Calculated properties

Compound  Symmetry  Method  C44 [GPa]  Poisson's ratio (Hill)  Isotropic aggregate V_P [km s⁻¹]  Transverse acoustic velocity v_T in polycrystalline form [km s⁻¹]  Debye temperature Θ_D from the average sound velocity [K]
Cd3BN3  P4/mmm  SevenNet-l3i5 (machine-learned potential)  16.75  0.377  4.342  1.932  268.9